DFT results

| Crystal | Space group | System | Functional | Remark | Result |
|---|---|---|---|---|---|
| TaMnPtAl | F-43m | - | RPBE | - | atomic volume 15 Å^3/atom |
| Hf2Nb3CN4 | Cm | shear strain of +1.5% between the [001] and [010] directions | PBEsol | - | average distance from each atom to its closest neighbor 2.175 angstrom; min. N–1NN distance 2.153 angstrom; maximum first-shell N–neighbour separation r_max 2.369 angstrom |
| InBPSb | R3m | - | PBEsol | - | lattice constant a 3.904 angstrom; lattice constant c 19.59 angstrom; volumetric mass density 5.365 g cm⁻³; average distance from each atom to its closest neighbor 2.189 angstrom; min. In–1NN distance 2.484 angstrom; maximum first-shell In–neighbour separation r_max 2.802 angstrom |
| FeNi7 | C2/m | - | EAM (force field) | - | atomic volume 11 Å^3/atom |
| ordered Hf0.75Zr0.25O2 | P2/m | - | revPBE | doubtful: it includes the strain energy of another functional's geometry | ΔH_f -3.4 eV/atom |
| ordered Sn0.5Ge0.25Si0.25O2 | Cmm2 | - | MACE-MPA-0 (machine-learned potential) | - | bulk modulus 200 GPa |
| Zr3WN4 | P-6m2 | - | LAK | doubtful: it includes the strain energy of another functional's geometry | ΔH_f -1.3 eV/atom |
| thallium iodide | - | nanosheet, isotropic in-plane strain of +0.5% | PBE | - | electron affinity (EA) 2.6 eV |
| LaYTa2O8 | C2 | -1.6% (100) biaxial strain | SevenNet-l3i5 (machine-learned potential) | - | energy relative to the unstrained structure 5.128 meV/atom; avg. in-plane stress (+ = tension) -3.967 GPa |
| TaSnPt2S8 | P2/m | - | rev-vdW-DF2 | - | density of states N(E) averaged over approximately E_F ± 0.4 eV 0.467 states/eV per atom |
| gallium nitride | - | nanosheet | LAK | - | electron affinity (EA) 3.0 eV |
| chromium thiophosphate | C2/m | -1.5% (001) biaxial strain | rev-vdW-DF2 | - | total magnetic moment per atom 0.5 μB per atom |